formula; symmetry; case; theory; theoretical minimum direct band gap [eV]; measured
8H-ZnS; P63mc; under biaxial strain of -4.5% in the (0001) plane; HSE06@PBE; 3.330; unstrained ZnS (8H, P63mc): band gap = 3.83 eV